Formula  Symmetry  Case  Method  Remark  Result
hexagonal Cd₂WNbN₄  P-6m2  -  r2SCAN meta-GGA  -  lattice constant a 3.040 Å; cell parameter along the c axis 11.68 Å; theoretical density 9.902 g cm⁻³; average distance from each atom to its closest neighbor 2.212 Å; shortest Nb–neighbor distance in the first coordination shell 2.160 Å; maximum first-shell Nb–neighbour separation r_max 2.160 Å
tetragonal CuSn₅Sb₄  I4/mmm  -  DFT (PBEsol)  -  volume 26.5 A^3/atom
V4C2InSn  P-6m2  -  HSE06 hybrid DFT  -  calculated band gap E_g 0.00 eV
tetragonal Mg₅Y  P4/mmm  -  rSCAN  doubtful: it includes the strain energy of another functional's geometry  formation energy -0.05 eV atom⁻¹
Fe2Mn3Pt2Ni  Pmm2  +3% biaxial strain in the (001) plane, other dimensions held  DFT (PBEsol)  doubtful  E_strain 27.88 meV per atom
tetragonal Mg₄VO₅  I4/m  parallel magnetic moments  WC+U  -  largest local spin magnetic moment μ_spin 2.463 μ_B
monoclinic Pb₆Sn₄Se₄TeS₅  Pm  -  TASK  -  hole effective mass (harmonic mean over directions) 0.307 m₀
tetragonal Sn₂CrTe₂F₂  P-4m2  +3% (001) biaxial strain  PBEsol+DMFT  not the ground state  maximum long-time d-shell magnetic moment in the paramagnetic phase 4.379 μ_B; maximum instantaneous local moment of a d shell 4.466 μ_B